Calculated properties

## Ta4NbIr5 [P4/mmm, No. 123]
rev-vdW-DF2 results
electronic DOS in a window of about ±0.2 eV centered on the Fermi energy: 0.777 states/eV per atom

## YCuP, (11-20) slab, approximately 8 Å thick, indexed in the ordered unit cell, with Au on the outermost Cu sites
rev-vdW-DF2 results
electronic DOS in a window of about ±0.2 eV centered on the Fermi energy: 0.529 states/eV per atom

## InBi [Pmmn, No. 59]
HISS+SOC results
electronic DOS in a window of about ±0.2 eV centered on the Fermi energy: 0.419 states/eV per atom
Fermi velocity averaged over the Fermi surface: 10.74 10⁵ m/s

## TaSnPtS6 [Cm, No. 8], ultrathin sheet, layer number N = 1
SOGGA results
electronic DOS in a window of about ±0.2 eV centered on the Fermi energy: 0.395 states/eV per atom

## Ba2AuO4 [I4/mmm, No. 139], (001) facet, film 6.4 angstroms in thickness
HSE12s results
electronic DOS in a window of about ±0.2 eV centered on the Fermi energy: 0.047 states/eV per atom

## In2Al [C2/c, No. 15], (001) facet, film 6.7 angstroms in thickness
r²SCAN results
electronic DOS in a window of about ±0.2 eV centered on the Fermi energy: 0.384 states/eV per atom

## ScAuAg [P4/mmm, No. 123], (110) facet, film 9.9 angstroms in thickness
SCAN+rVV10 results
electronic DOS in a window of about ±0.2 eV centered on the Fermi energy: 0.558 states/eV per atom

## TiNbC [R3m, No. 160], (11-20) facet, film 7.7 angstroms in thickness
optPBE-vdW results
electronic DOS in a window of about ±0.2 eV centered on the Fermi energy: 0.965 states/eV per atom

## Ag2H2F5 [Immm, No. 71]
OFR2 results
electronic DOS in a window of about ±0.2 eV centered on the Fermi energy: 0.550 states/eV per atom

## Ca3RhIn3Ge2 [P-62m], (10-10) surface, 19.0 Å film
WC results
electronic DOS in a window of about ±0.2 eV centered on the Fermi energy: 0.648 states/eV per atom

## Cu2HgGeSe2Te2 [Fmm2, No. 42]
r2SCAN+SOC results
electronic DOS in a window of about ±0.2 eV centered on the Fermi energy: 0.057 states/eV per atom

## MoPd2Ge3 [Pmc21, No. 26], (110) facet, film 10.0 angstroms in thickness
HSE results
electronic DOS in a window of about ±0.2 eV centered on the Fermi energy: 0.328 states/eV per atom

## Ti2W2C3 [C2/m, No. 12], (001) facet, film 15.4 angstroms in thickness
r2SCAN+SOC results
electronic DOS in a window of about ±0.2 eV centered on the Fermi energy: 0.401 states/eV per atom

## Ta2VMo3 [P4/mmm, No. 123], (101) facet, film 6.0 angstroms in thickness
r²SCAN results
electronic DOS in a window of about ±0.2 eV centered on the Fermi energy: 1.006 states/eV per atom

## UCoP2 [P4/nmm, No. 129]
PBEsol+SOC results
remark: doubtful
electronic DOS in a window of about ±0.2 eV centered on the Fermi energy: 1.754 states/eV per atom
largest atomic spin magnetic moment: 0.646 μB
maximum absolute site-resolved orbital moment m_orb: 0.755 μB

## Pd6Sn2Si [P-62m]
r²SCAN results
electronic DOS in a window of about ±0.2 eV centered on the Fermi energy: 0.228 states/eV per atom

## MgHfNiZn [F-43m, No. 216], (110) facet, film 11.1 angstroms in thickness
LDA results
electronic DOS in a window of about ±0.2 eV centered on the Fermi energy: 0.625 states/eV per atom

## SrNi2Ga2 [Fddd, No. 70], (010) facet, film 7.8 angstroms in thickness
optPBE-vdW results
electronic DOS in a window of about ±0.2 eV centered on the Fermi energy: 0.578 states/eV per atom

## MoPtNi2 [I-4m2, No. 119], (100) facet, film 7.3 angstroms in thickness
GGA-PBEsol results
remark: doubtful: the average over energy may be far from the value at the Fermi level itself, and can even change the other way
electronic DOS in a window of about ±0.2 eV centered on the Fermi energy: 1.010 states/eV per atom

## IrCo4Ni2 [R3m], (11-20) surface, 5.1 Å film
GGA-PBEsol results
electronic DOS in a window of about ±0.2 eV centered on the Fermi energy: 1.355 states/eV per atom
spin polarisation in the vicinity of the Fermi level: -50.47 %
largest atomic spin magnetic moment: 1.920 μB

## La2Ni2Ga [C2/c, No. 15], (100) facet, film 13.6 angstroms in thickness
BEEF-vdW results
electronic DOS in a window of about ±0.2 eV centered on the Fermi energy: 0.764 states/eV per atom

## Sc4PdIn3 [P4/mmm, No. 123]
GAM results
electronic DOS in a window of about ±0.2 eV centered on the Fermi energy: 0.830 states/eV per atom

## Zr2CrZn [P4/mmm, No. 123]
r²SCAN results
electronic DOS in a window of about ±0.2 eV centered on the Fermi energy: 1.059 states/eV per atom
Fermi velocity averaged over the Fermi surface: 2.965 10⁵ m/s

## IrCo [I41/amd, No. 141], (001) facet, film 9.3 angstroms in thickness
HISS results
electronic DOS in a window of about ±0.2 eV centered on the Fermi energy: 0.396 states/eV per atom
spin polarisation in the vicinity of the Fermi level: -20.10 %
largest atomic spin magnetic moment: 2.256 μB